Relaxed structures from a DFT study of Y on Al's site at the perfect basal screw dislocation in AlN (P63mc)

They can include metastable forms and reference structures, such as a clean host or a free molecule. Learned potentials proposed many of the starting structures, and made any amorphous part.

The defect in the dipole's cell (Al287N288Y), relaxed in r2SCAN:
576
Lattice="16.2484 -14.9327 1.5532 16.1962 14.9327 -1.5536 0 0 12.4276" pbc="T T T"
N 22.719 7.171 -0.656
Al 10.138 7.762 -0.6
Al 20.928 7.767 -0.48
N 20.935 9.665 -0.458
Al 11.936 10.241 -0.452
N 20.927 4.707 -0.373
Al 11.946 5.282 -0.386
N 11.933 7.178 -0.439
N 17.326 7.181 -0.368
Al 15.532 7.768 -0.361
N 15.534 9.662 -0.363
Al 17.327 10.254 -0.358
N 15.538 4.69 -0.28
Al 17.328 5.286 -0.292
N 17.324 12.151 -0.289
Al 15.53 12.738 -0.265
N 11.927 2.197 -0.16
Al 20.904 2.81 -0.224
N 17.317 2.2 -0.117
Al 15.529 2.792 -0.129
N 15.558 -0.297 0.122
Al 17.342 0.299 0.098
N 20.943 -0.299 0.184
Al 11.954 0.299 0.161
N 3.785 2.188 0.183
Al 29.044 2.771 0.181
N 17.38 -2.735 0.29
Al 15.559 -2.209 0.269
Al 22.704 0.325 0.251
N 25.396 2.182 0.322
N 11.963 -2.795 0.36
Al 20.958 -2.197 0.384
N 10.198 -0.307 0.352
Al 10.175 -2.193 0.503
Al 7.445 2.787 0.518
N 10.16 -5.273 0.624
Al 22.764 -4.674 0.623
N 22.748 -2.775 0.595
N 7.445 4.683 0.582
Al 25.44 5.27 0.604
N 26.388 -5.272 0.93
Al 6.532 -4.674 0.931
N 9.223 7.172 0.938
Al 23.634 7.763 0.871
N 6.522 -2.776 0.96
Al 23.661 2.789 1.037
N 23.655 4.685 0.973
Al 9.229 5.273 0.952
Al 26.399 -2.199 1.051
N 20.019 7.186 1.091
Al 12.839 7.764 1.121
N 12.841 9.657 1.109
Al 20.025 10.25 1.113
N 28.186 -2.8 1.196
Al 4.731 -2.204 1.173
N 26.42 -0.315 1.202
N 9.18 2.187 1.237
N 12.849 4.689 1.195
Al 20.019 5.293 1.18
N 14.633 7.177 1.193
Al 18.225 7.77 1.177
N 18.229 9.666 1.187
Al 14.634 10.248 1.192
Al 6.482 0.321 1.304
N 18.229 4.698 1.269
Al 14.64 5.281 1.258
N 14.634 12.143 1.272
Al 18.228 12.733 1.275
N 4.721 -0.308 1.375
N 31.777 -0.296 1.433
Al 28.178 0.278 1.4
N 14.626 2.197 1.441
N 19.998 2.206 1.372
Al 12.84 2.795 1.379
Al 18.215 2.799 1.411
Al 1.122 0.287 1.464
N 14.654 -12.721 1.664
Al 18.253 -12.159 1.712
N 12.866 -0.287 1.73
N 18.253 -0.278 1.683
Al 14.652 0.294 1.656
Al 20.034 0.317 1.689
N 28.143 2.175 1.725
Al 18.264 -2.171 1.844
Al 4.688 2.801 1.781
N 12.838 -10.28 1.92
N 18.281 -10.275 1.867
Al 14.623 -9.705 1.917
Al 20.066 -9.648 1.937
N 18.266 -5.267 1.922
Al 14.645 -4.619 1.939
N 20.05 -2.78 1.94
N 14.643 -2.737 1.862
Al 12.854 -2.177 1.889
Al 9.222 0.274 1.899
N 6.441 2.171 1.938
Al 26.369 2.79 1.888
N 20.112 -7.754 2.042
Al 12.804 -7.174 2.039
Al 18.336 -7.168 1.955
N 12.863 -5.274 2.005
Al 20.064 -4.676 1.998
N 23.724 -0.295 1.952
N 14.519 -7.856 2.147
N 9.236 -2.778 2.102
N 26.364 4.675 2.113
Al 6.515 5.268 2.127
N 9.23 -7.762 2.169
Al 23.68 -7.17 2.235
N 23.681 -5.267 2.203
Al 9.244 -4.679 2.193
Al 23.679 -2.19 2.16
N 7.45 -5.267 2.459
Al 25.474 -4.681 2.468
Al 7.454 -2.19 2.502
Al 22.723 5.272 2.538
N 22.719 7.171 2.451
Al 10.137 7.762 2.507
N 25.461 -2.781 2.56
N 10.159 4.685 2.552
Al 20.927 7.767 2.627
N 20.935 9.665 2.649
N 3.822 -2.788 2.726
N 7.502 -0.296 2.712
N 22.656 2.176 2.723
N 20.927 4.707 2.735
Al 11.945 5.283 2.721
N 11.933 7.179 2.668
N 17.326 7.181 2.739
Al 15.532 7.767 2.746
N 15.534 9.662 2.745
Al 11.936 10.24 2.656
Al 17.327 10.251 2.75
Al 29.089 -2.205 2.78
Al 25.443 0.269 2.764
Al 10.153 2.799 2.778
N 15.537 4.691 2.827
Al 17.328 5.286 2.814
N 17.325 12.146 2.819
Al 15.533 12.734 2.843
N 29.094 -0.312 2.936
N 11.927 2.197 2.948
Al 20.903 2.81 2.884
N 2.028 -0.304 2.99
Al 3.808 0.304 2.976
Al 30.871 0.284 3.01
N 17.317 2.208 2.991
Al 15.527 2.794 2.977
N 17.347 -12.755 3.234
N 15.562 -0.278 3.235
Al 17.345 0.314 3.208
Al 15.562 -12.165 3.252
N 20.944 -0.3 3.292
Al 11.956 0.297 3.27
N 3.777 2.195 3.29
Al 29.058 2.786 3.287
N 15.577 -10.281 3.414
Al 17.359 -9.66 3.404
N 17.351 -2.778 3.396
Al 15.56 -2.17 3.386
Al 22.704 0.325 3.359
N 25.395 2.181 3.43
N 20.97 -10.237 3.489
Al 11.95 -9.655 3.505
N 17.352 -7.755 3.468
Al 15.538 -7.172 3.536
N 15.557 -5.271 3.471
Al 17.355 -4.678 3.464
N 11.956 -2.795 3.47
Al 20.959 -2.197 3.493
N 10.199 -0.307 3.46
N 11.901 -7.76 3.582
Al 20.989 -7.163 3.603
N 20.973 -5.264 3.571
Al 11.951 -4.687 3.566
Al 10.172 -2.193 3.612
Al 7.445 2.787 3.625
Al 10.126 -7.167 3.72
N 10.153 -5.268 3.734
Al 22.765 -4.671 3.732
N 22.749 -2.773 3.703
N 7.447 4.682 3.689
Al 25.437 5.27 3.713
N 22.774 -7.764 3.77
N 26.388 -5.273 4.037
Al 6.531 -4.674 4.038
N 9.223 7.172 4.047
Al 23.628 7.764 3.982
N 6.522 -2.775 4.067
Al 23.66 2.788 4.144
N 23.653 4.683 4.082
Al 9.23 5.272 4.06
Al 26.4 -2.197 4.158
N 20.017 7.186 4.197
Al 12.841 7.765 4.228
N 12.842 9.657 4.216
Al 20.023 10.252 4.219
N 28.185 -2.803 4.305
Al 4.731 -2.202 4.279
N 26.421 -0.313 4.309
N 9.18 2.187 4.345
N 12.85 4.691 4.301
Al 20.018 5.294 4.287
N 14.634 7.178 4.3
Al 18.224 7.771 4.284
N 18.228 9.666 4.295
Al 14.634 10.248 4.299
Al 6.482 0.322 4.41
N 18.228 4.7 4.376
Al 14.64 5.282 4.365
N 14.634 12.143 4.381
Al 18.227 12.736 4.38
N 4.721 -0.305 4.48
N 31.781 -0.303 4.543
Al 28.178 0.285 4.503
N 14.625 2.203 4.55
N 19.994 2.202 4.479
Al 12.839 2.797 4.486
Al 18.215 2.803 4.52
Al 1.121 0.295 4.567
N 14.646 -12.753 4.78
Al 18.245 -12.14 4.807
N 12.873 -0.299 4.837
N 18.249 -0.293 4.784
Al 14.651 0.304 4.766
Al 20.03 0.312 4.795
N 28.145 2.186 4.826
N 14.658 -2.784 4.947
Al 18.254 -2.191 4.943
Al 4.686 2.805 4.885
N 12.87 -10.251 5.022
N 18.264 -10.24 4.951
Al 14.663 -9.657 4.967
Al 20.055 -9.644 5.036
Al 18.261 -7.165 5.039
N 18.259 -5.268 5.027
Al 14.656 -4.678 5.028
N 20.045 -2.783 5.044
Al 12.865 -2.195 4.992
Al 9.222 0.274 5.006
N 6.439 2.174 5.043
Al 26.37 2.794 4.993
N 14.648 -7.763 5.067
N 20.057 -7.749 5.125
Al 12.85 -7.174 5.105
N 12.863 -5.277 5.109
Al 20.056 -4.679 5.103
N 23.724 -0.295 5.059
N 9.234 -2.777 5.21
N 26.37 4.68 5.217
Al 6.512 5.269 5.23
N 9.219 -7.763 5.283
Al 23.681 -7.168 5.345
N 23.682 -5.266 5.31
Al 9.241 -4.677 5.303
Al 23.679 -2.189 5.268
N 7.447 -5.265 5.568
Al 25.474 -4.679 5.575
Al 7.452 -2.189 5.61
Al 22.718 5.271 5.644
N 22.71 7.17 5.556
Al 10.142 7.764 5.613
N 25.462 -2.78 5.668
N 10.163 4.683 5.658
Al 20.922 7.769 5.733
N 3.821 -2.786 5.832
N 7.502 -0.295 5.819
N 22.654 2.175 5.829
N 20.923 4.704 5.841
Al 11.947 5.284 5.828
N 11.936 7.179 5.775
N 17.326 7.183 5.847
N 20.932 9.666 5.756
Al 11.938 10.242 5.762
Al 29.089 -2.202 5.885
Al 25.443 0.271 5.87
Al 10.155 2.797 5.885
N 15.539 4.692 5.934
Al 17.328 5.288 5.922
Al 15.533 7.768 5.853
N 15.535 9.663 5.852
Al 17.327 10.254 5.857
N 17.325 12.15 5.927
N 29.094 -0.308 6.04
Al 20.901 2.807 5.99
Al 15.532 12.738 5.951
N 2.028 -0.3 6.094
Al 3.809 0.307 6.081
Al 30.872 0.288 6.112
N 11.929 2.192 6.053
N 17.316 2.201 6.096
Al 15.529 2.796 6.085
N 17.344 -12.741 6.334
Al 15.555 -12.151 6.346
N 15.558 -0.293 6.335
Al 17.343 0.303 6.311
N 20.942 -0.302 6.397
Al 11.958 0.291 6.375
N 3.777 2.197 6.395
Al 29.058 2.788 6.392
N 15.569 -10.257 6.495
Al 17.357 -9.652 6.509
N 17.353 -2.781 6.505
Al 15.559 -2.191 6.482
Al 22.703 0.324 6.465
N 25.393 2.183 6.533
N 20.964 -10.23 6.588
Al 11.961 -9.653 6.603
N 17.358 -7.753 6.584
Al 15.563 -7.16 6.576
N 15.564 -5.265 6.578
Al 17.358 -4.677 6.574
N 11.96 -2.799 6.574
Al 20.955 -2.199 6.598
N 10.2 -0.308 6.566
N 11.935 -7.759 6.656
Al 20.966 -7.166 6.694
N 20.968 -5.267 6.673
Al 11.955 -4.692 6.669
Al 10.174 -2.194 6.718
Al 7.447 2.787 6.73
Al 10.142 -7.172 6.816
N 10.156 -5.272 6.84
Al 22.761 -4.673 6.837
N 22.746 -2.774 6.809
N 7.45 4.682 6.791
Al 25.433 5.27 6.814
N 22.761 -7.762 6.869
N 26.391 -5.271 7.143
Al 6.529 -4.672 7.144
N 9.229 7.172 7.148
Al 23.623 7.764 7.082
N 6.52 -2.774 7.174
Al 23.658 2.788 7.249
N 23.649 4.683 7.186
Al 9.233 5.272 7.164
Al 26.4 -2.196 7.265
N 20.017 7.186 7.305
Al 12.841 7.766 7.336
N 12.843 9.658 7.323
Al 20.023 10.253 7.327
N 28.187 -2.799 7.412
Al 4.73 -2.201 7.385
N 26.42 -0.312 7.416
N 9.181 2.186 7.45
N 12.85 4.689 7.408
Al 20.018 5.293 7.394
N 14.634 7.178 7.408
Al 18.224 7.772 7.392
N 18.228 9.667 7.402
Al 14.634 10.25 7.406
Al 6.482 0.322 7.516
N 18.228 4.698 7.483
Al 14.64 5.282 7.472
N 14.634 12.145 7.488
Al 18.226 12.739 7.489
N 4.721 -0.304 7.586
Al 28.178 0.284 7.608
N 19.995 2.201 7.586
Al 12.839 2.795 7.591
Al 18.215 2.8 7.625
N 31.779 -0.296 7.651
Al 1.122 0.293 7.672
N 14.626 2.199 7.654
N 14.648 -12.748 7.88
Al 18.245 -12.139 7.909
N 12.873 -0.3 7.944
N 18.249 -0.293 7.889
Al 14.651 0.301 7.869
Al 20.03 0.311 7.901
N 28.142 2.182 7.928
N 14.658 -2.784 8.049
Al 4.689 2.802 7.99
N 12.869 -10.25 8.128
N 18.264 -10.239 8.052
Al 14.664 -9.658 8.052
Al 20.056 -9.644 8.141
N 14.648 -7.763 8.082
Al 18.261 -7.165 8.146
N 18.26 -5.268 8.137
Al 14.656 -4.679 8.128
Al 12.865 -2.196 8.098
Al 18.254 -2.192 8.05
Al 9.222 0.274 8.112
N 6.442 2.173 8.149
Al 26.366 2.791 8.097
N 20.057 -7.749 8.229
Al 12.85 -7.177 8.195
N 12.864 -5.279 8.215
Al 20.056 -4.679 8.208
N 20.046 -2.783 8.151
N 23.724 -0.295 8.165
N 9.233 -2.778 8.315
N 26.359 4.675 8.319
Al 6.519 5.269 8.332
N 9.21 -7.763 8.374
Al 23.688 -7.168 8.441
N 23.684 -5.265 8.413
Al 9.239 -4.677 8.406
Al 23.68 -2.189 8.373
N 7.446 -5.266 8.672
Al 25.476 -4.679 8.68
Al 7.452 -2.189 8.716
N 22.718 7.171 8.665
Al 10.14 7.763 8.719
N 25.463 -2.78 8.773
N 10.161 4.683 8.765
Al 22.721 5.271 8.751
Al 20.926 7.768 8.842
N 3.82 -2.784 8.94
N 7.501 -0.295 8.925
N 22.656 2.176 8.935
N 20.925 4.705 8.948
Al 11.946 5.283 8.935
N 11.935 7.178 8.881
N 20.934 9.666 8.863
Al 11.937 10.243 8.869
Al 29.091 -2.198 8.993
Al 25.444 0.269 8.978
Al 10.154 2.798 8.991
N 15.538 4.69 9.041
Al 17.328 5.286 9.029
N 17.326 7.181 8.954
Al 15.533 7.768 8.961
N 15.535 9.662 8.959
Al 17.327 10.254 8.964
N 17.324 12.15 9.033
N 29.097 -0.301 9.148
Al 20.902 2.808 9.097
Al 15.532 12.74 9.057
N 2.026 -0.295 9.204
Al 3.811 0.303 9.189
Al 30.875 0.299 9.223
N 11.928 2.193 9.159
N 17.317 2.204 9.202
Al 15.528 2.793 9.192
N 17.347 -12.747 9.436
Al 15.56 -12.157 9.443
N 15.56 -0.284 9.437
Al 17.345 0.309 9.415
N 20.944 -0.301 9.503
Al 11.956 0.294 9.479
N 3.783 2.191 9.502
Al 29.045 2.773 9.499
N 15.575 -10.271 9.578
Al 17.36 -9.657 9.614
Al 15.539 -7.173 9.614
N 17.352 -2.78 9.613
Al 15.56 -2.176 9.579
Al 22.704 0.324 9.571
N 25.395 2.181 9.642
N 20.973 -10.235 9.687
Al 11.947 -9.657 9.703
N 11.888 -7.762 9.727
N 17.352 -7.753 9.7
N 15.558 -5.271 9.685
Al 17.356 -4.679 9.683
N 11.957 -2.796 9.678
Al 20.96 -2.199 9.702
N 10.198 -0.308 9.672
Al 20.998 -7.162 9.782
N 20.976 -5.264 9.774
Al 11.951 -4.688 9.771
Al 10.171 -2.193 9.823
Al 7.446 2.787 9.837
Al 10.118 -7.168 9.907
N 10.151 -5.269 9.944
Al 22.767 -4.671 9.942
N 22.751 -2.773 9.914
N 7.446 4.683 9.9
Al 25.438 5.27 9.922
N 22.783 -7.764 9.965
N 26.39 -5.271 10.25
Al 23.634 7.763 10.194
Al 6.531 -4.674 10.252
N 6.522 -2.775 10.281
N 23.653 4.684 10.293
Al 9.231 5.273 10.271
N 9.226 7.172 10.257
Al 26.399 -2.198 10.372
Al 23.66 2.789 10.356
N 20.018 7.186 10.412
Al 12.84 7.765 10.442
N 12.842 9.657 10.43
Al 20.024 10.252 10.434
N 28.187 -2.797 10.518
Al 4.732 -2.203 10.493
N 26.419 -0.315 10.523
N 12.849 4.688 10.515
Al 20.019 5.293 10.501
N 14.633 7.177 10.514
Al 18.225 7.771 10.499
N 18.229 9.666 10.508
Al 14.634 10.249 10.513
Al 6.482 0.322 10.624
N 9.181 2.187 10.557
N 18.229 4.698 10.59
Al 14.64 5.281 10.579
N 14.634 12.144 10.593
Al 18.226 12.739 10.593
N 4.722 -0.307 10.694
Al 28.176 0.279 10.719
N 19.997 2.204 10.693
Al 12.84 2.793 10.699
Al 18.215 2.799 10.734
N 31.78 -0.294 10.756
Al 1.118 0.307 10.781
N 14.627 2.197 10.762
N 14.652 -12.725 10.994
Al 18.252 -12.15 11.008
N 14.508 -7.844 10.998
N 12.866 -0.288 11.05
N 18.252 -0.283 10.992
Al 14.652 0.294 10.979
Al 20.033 0.315 11.007
N 28.139 2.173 11.041
N 18.284 -10.262 11.14
Al 14.624 -9.696 11.108
N 14.646 -2.744 11.136
Al 18.265 -2.176 11.15
Al 4.687 2.802 11.099
N 12.84 -10.277 11.231
Al 20.072 -9.643 11.239
Al 18.341 -7.17 11.233
N 18.267 -5.268 11.245
Al 14.644 -4.623 11.216
Al 12.855 -2.179 11.201
Al 9.222 0.274 11.219
Al 26.367 2.793 11.206
N 20.122 -7.751 11.309
Al 12.796 -7.176 11.253
N 12.863 -5.278 11.317
Al 20.066 -4.678 11.313
N 20.052 -2.782 11.255
N 23.724 -0.295 11.273
N 6.441 2.174 11.257
N 9.236 -2.778 11.423
N 26.366 4.68 11.429
Al 6.515 5.269 11.444
N 9.228 -7.762 11.49
N 23.682 -5.267 11.521
Al 9.244 -4.678 11.515
Al 23.68 -2.19 11.481
Al 23.683 -7.17 11.551
N 7.45 -5.266 11.78
Al 25.475 -4.681 11.788
Al 7.453 -2.19 11.823
N 25.462 -2.782 11.881
N 10.159 4.685 11.872
Al 22.723 5.271 11.858
N 3.82 -2.785 12.047
N 7.501 -0.295 12.032
N 22.657 2.177 12.043
Al 29.091 -2.199 12.101
Al 25.444 0.27 12.085
Al 10.153 2.799 12.098
N 2.026 -0.293 12.306
N 29.098 -0.302 12.257
Al 3.812 0.301 12.296
Al 30.876 0.302 12.324
N 17.34 -12.719 12.549
Al 15.555 -12.107 12.561
N 15.566 -10.159 12.708
Al 17.437 -9.696 12.724
N 20.964 -10.232 12.803
Al 11.96 -9.662 12.817
N 17.64 -7.846 12.802
Y 15.564 -7.241 12.784
N 15.563 -5.043 12.791
Al 17.385 -4.616 12.787
N 11.953 -7.758 12.868
Al 20.984 -7.171 12.908
N 20.971 -5.269 12.888
Al 11.959 -4.69 12.882
Al 10.148 -7.172 13.026
N 22.775 -7.764 13.081
